DFT results

Crystal & Case & Functional & Remark & d(B–O) between the attacked and leaving atoms [Å] & Distance between the attacked B and the F of the molecule [Å] & Distance d(F–H) between the molecule's F and the H being transferred [Å] & d(O_leaving–H_transferred) [Å] \\
\hline
Si$_{28}$B$_6$P$_4$O$_{75}$ glass (a borophosphosilicate with Si, B and P in the atomic proportions 14:3:2) & reaction B-O + HF → B-F + H-O of one molecule with one B-O bond, post-reaction structure for one representative 1.36 Å bond, target B linked to 3 O, leaving-group O linked to 1 B and 1 Si at 124° to that bond & r²SCAN+rVV10 & the glass is a bond-switching model; the attacked bond doesn't fully break & 1.69 & 1.38 & 3.00 & 0.97 \\